{"compound": "HfZrMo2Ge2", "space_group": "I4mm, no. 107", "method": "mBEEF", "ΔE_f [eV/atom]": -0.57}
{"compound": "CaGaH5", "space_group": "F-43m, no. 216", "method": "r2SCAN", "ΔE_f [eV/atom]": -0.14}
{"compound": "CdGaAsTe", "space_group": "R3m, no. 160", "method": "HSE06", "ΔE_f [eV/atom]": -0.40}
{"compound": "HfZrMo2", "space_group": "Fm-3m", "method": "SevenNet-0 (machine-learned potential)", "ΔE_f [eV/atom]": -0.17}
{"compound": "Sn2HfSiO6", "space_group": "R3", "method": "SCAN+rVV10", "remark": "doubtful: it includes the strain energy of another functional's geometry", "ΔE_f [eV/atom]": -2.54}
{"compound": "HgZn3S3Se", "space_group": "P3m1, no. 156", "method": "PBEsol", "ΔE_f [eV/atom]": -0.61}
{"compound": "MnPdPt2O6", "space_group": "Cmmm, no. 65", "method": "PBEsol", "remark": "not the ground state", "ΔE_f [eV/atom]": -0.77}
{"compound": "ScCu2NiB", "space_group": "P4/mmm", "method": "SevenNet-0 (machine-learned potential)", "ΔE_f [eV/atom]": -0.25}
{"compound": "ZrIrPtNi", "space_group": "Pmmm, no. 47", "method": "HSE06", "ΔE_f [eV/atom]": -0.92}
{"compound": "Mo3C2", "space_group": "C2/m, no. 12", "method": "optB86b-vdW", "remark": "doubtful: it includes the strain energy of another functional's geometry", "ΔE_f [eV/atom]": -0.11, "observed": "Mo3C2 (phase not stated): formation enthalpy -64 kJ/mol"}
{"compound": "In3Sn", "space_group": "I4/mmm", "method": "r2SCAN", "ΔE_f [eV/atom]": 0.06}
{"compound": "SrIn2P2", "space_group": "P63/mmc, no. 194", "method": "r²SCAN+SOC", "remark": "doubtful: it includes the strain energy of another functional's geometry", "ΔE_f [eV/atom]": -0.79}